Simulation summary

CePtGa4 in Cmcm
functional: r2SCAN
density: 9.01 g/cm³
energy above competing phases: 33 meV/atom
cohesive energy: 4.23 eV/atom
states at Fermi level: 0.44 per eV per atom

PrSmTe3 in Pnma
functional: r2SCAN
density: 6.83 g/cm³
energy above competing phases: -9 meV/atom

HgZn2S3 in Cmc21
functional: r²SCAN+rVV10
density: 5.59 g/cm³
energy above competing phases: 17 meV/atom
cohesive energy: 2.94 eV/atom

Sc6SbO12 in R-3
functional: r2SCAN
density: 4.48 g/cm³
energy above competing phases: 52 meV/atom
cohesive energy: 6.50 eV/atom
states at Fermi level: 0.41 per eV per atom

NiTcSb2O6 in C2/c
functional: r²SCAN+U
density: 6.49 g/cm³
energy above competing phases: 126 meV/atom

Li4SrAl in Cmcm
functional: r2SCAN
density: 1.57 g/cm³
energy above competing phases: 65 meV/atom
cohesive energy: 1.97 eV/atom
states at Fermi level: 0.49 per eV per atom

Ti3Co2Zn3 in R-3m
functional: r2SCAN
density: 6.79 g/cm³
energy above competing phases: 92 meV/atom
cohesive energy: 3.73 eV/atom
states at Fermi level: 0.46 per eV per atom

TbFe4C in P6/mmm
functional: r2SCAN
density: 8.44 g/cm³
energy above competing phases: 87 meV/atom
states at Fermi level: 0.36 per eV per atom

Mg3Se2S in P-3m1
functional: r2SCAN
density: 3.75 g/cm³
energy above competing phases: 21 meV/atom
cohesive energy: 3.71 eV/atom

TiIr3Al2 in C2/m
functional: r2SCAN
density: 13.42 g/cm³
cohesive energy: 6.58 eV/atom
states at Fermi level: 0.235 per eV per atom

LiTaO3 in Pnma
functional: r2SCAN
density: 7.72 g/cm³
energy above competing phases: 111 meV/atom
cohesive energy: 6.45 eV/atom
experiment: LiTaO3 (3m, R3c): density = 7.45 g/cm³ (single crystal)

Bi2NiO6 in P42/mnm
functional: r²SCAN+U
density: 8.38 g/cm³
energy above competing phases: 13 meV/atom

Zr3O3N2 in Cmcm
functional: r²SCAN+rVV10
density: 5.06 g/cm³
energy above competing phases: 101 meV/atom
cohesive energy: 7.38 eV/atom

Ba4In2Te2Se5 in P4/mbm
functional: r²SCAN+rVV10
density: 5.65 g/cm³
energy above competing phases: -13 meV/atom
cohesive energy: 4.24 eV/atom

Nb2As4O11 in P-1
functional: r2SCAN
density: 4.37 g/cm³
energy above competing phases: 35 meV/atom
cohesive energy: 5.17 eV/atom

Nb3Te in Pm-3n
functional: r2SCAN
density: 9.20 g/cm³
energy above competing phases: 43 meV/atom
states at Fermi level: 0.51 per eV per atom